Calculated properties

formula  space group  case  functional  remark  equilibrium activation energy Q for diffusion via Os vacancies in the Os-rich limit, measured from its lowest-energy site [eV]  equilibrium activation energy for diffusion by the Al vacancy mechanism, relative to its most stable site (Os-rich limit) [eV]  equilibrium activation energy for diffusion by the Os vacancy mechanism, relative to its most stable site (Al-rich limit) [eV]  equilibrium activation energy Q for diffusion via Al vacancies in the Al-rich limit, measured from its lowest-energy site [eV]
OsAl  Pm-3m  In in solid solution, element-rich limits at μ_i = μ_i(pure element) or where a vacancy formation energy reaches zero, other compounds neglected  optB86b-vdW on r2SCAN geometries  the same calculation in r2SCAN missed its lab check; this route is in doubt  4.08  6.14  3.34  8.35